Computed values

| formula | space group | method | mean electron mass [m_e] |
|---|---|---|---|
| tetragonal C2CuRb | #131 | mBJ | 0.52 |
| tetragonal MgSe4Sr3 | #123 | PBEsol | 0.20 |
| tetragonal Cs2H2Pt | #139 | vdW-DF2 | 0.40 |
| monoclinic HInS | #6 | LDA | 0.27 |